Nb₂Ta₉ (C2/m) by r²SCAN => CIELAB lightness L* 69, CIE 1976 a* coordinate 9, colour coordinate b* -4, CIELAB chroma C* 10
Zn₃MgSc₂ (P4/mmm) by r²SCAN => CIELAB lightness L* 80, CIE 1976 a* coordinate 1, colour coordinate b* 4, CIELAB chroma C* 4
Mn (P4₁32) by r²SCAN => CIELAB lightness L* 78, CIE 1976 a* coordinate 1, colour coordinate b* 3, CIELAB chroma C* 3
Pd₃Sr₂As₃ (Immm) by r²SCAN => CIELAB lightness L* 70, CIE 1976 a* coordinate 4, colour coordinate b* 2, CIELAB chroma C* 4
IrRh₂ZrB (P4/mmm) by r²SCAN => CIELAB lightness L* 74, CIE 1976 a* coordinate 0.00, colour coordinate b* -11, CIELAB chroma C* 11
Mn₆GeSi (P4/mmm) by r²SCAN => CIELAB lightness L* 78, CIE 1976 a* coordinate 0.00, colour coordinate b* 3, CIELAB chroma C* 3
ScRuIrGa (Pmmm) by r²SCAN => CIELAB lightness L* 72, CIE 1976 a* coordinate -1, colour coordinate b* -1, CIELAB chroma C* 1
AlZr3N2 (P63/mmc) by r²SCAN => CIELAB lightness L* 83, CIE 1976 a* coordinate 1, colour coordinate b* 8, CIELAB chroma C* 8
Ag₃Ca₄Li (Pmm2) by r²SCAN => CIELAB lightness L* 89, CIE 1976 a* coordinate 1, colour coordinate b* 4, CIELAB chroma C* 4
Al₁₁PdSr (C2/m) by r²SCAN => CIELAB lightness L* 90, CIE 1976 a* coordinate 0.00, colour coordinate b* 0.00, CIELAB chroma C* 0.00
Pt₂RhY₅ (Pbam) by r²SCAN => CIELAB lightness L* 77, CIE 1976 a* coordinate -3, colour coordinate b* 19, CIELAB chroma C* 19
AlNiCoMg (F-43m) by r²SCAN => CIELAB lightness L* 79, CIE 1976 a* coordinate 1, colour coordinate b* 12, CIELAB chroma C* 12
Ni4PtIn (F-43m) by r²SCAN => CIELAB lightness L* 83, CIE 1976 a* coordinate -1, colour coordinate b* 5, CIELAB chroma C* 5
Ga₄Nb₃Ti (Pmn2₁) by r²SCAN => CIELAB lightness L* 78, CIE 1976 a* coordinate 0.00, colour coordinate b* 3, CIELAB chroma C* 3
ZnAuY₂ (P4/mmm) by r²SCAN => CIELAB lightness L* 72, CIE 1976 a* coordinate 3, colour coordinate b* 2, CIELAB chroma C* 4
Al₇Ag₃ (P-1) by r²SCAN => CIELAB lightness L* 91, CIE 1976 a* coordinate 0.00, colour coordinate b* 1, CIELAB chroma C* 1